{"compound": "Si/Ti-terminated C54-TiSi₂(131) with one Ti atom at 4.6 Å depth replaced by Sc", "system": "lattice constants ordered a < b < c", "method": "rev-vdW-DF2", "Δz of Sc from the topmost clean-surface atoms (positive outward) [Å]": -4.56, "off-site relaxation distance of scandium [Å]": 0.04, "Sc–Si nearest-neighbour distance [Å]": 2.60, "Sc–Ti nearest-neighbour distance [Å]": 3.21, "AIM atomic charge q_Sc [e]": 1.24, "maximum host-atom displacement [Å]": 0.10}
{"compound": "single adatom of Pd at a step of type A (square microfacet) on Al(111)", "method": "RPBE", "remark": "the same calculation in r2SCAN+rVV10 missed its lab check on metal adatoms; the adatom is metastable, as it's lower once it enters or rearranges the surface", "adsorption energy of the adatom attached to the step from the lower terrace, free-atom reference (negative = bound) [eV]": -4.457}
{"compound": "monoclinic HfO₂", "system": "pair made of O-site N and a vacancy on the O sublattice (N_O–V_O), at O sites with 3 Hf neighbors (average 2.08 Å) and 3 Hf neighbors (average 2.08 Å), spin moment 1 μB in the +2 charge state and 0 μB in the +1 charge state, with the +1 charge state in a metastable structure", "method": "DD-r²SCAN", "remark": "one charge is never the lowest (negative U); the host also self-traps holes; such values missed their lab check", "vertical transition energy for radiative hole capture, initial charge state +1 [eV]": 1.16, "vertical optical ionization energy, hole to the valence band, initial charge state +2 [eV]": 3.66}
{"compound": "wurtzite AlN", "space_group": "P63mc", "system": "Zn on Al's site next to a vacancy of N, charge +1, spin 1/2, about Cs symmetry, nucleus: Al with 3 N at 1.82 to 1.83 Å, 3.53 Å from the atom with the most spin", "method": "DD-PBE0 on HSE06 geometries", "remark": "the isotropic part lacks core polarization", "²⁷Al Fermi contact coupling A_iso [MHz]": -2.36, "b(²⁷Al) = (A_∥ − A_iso)/2 [MHz]": 5.30}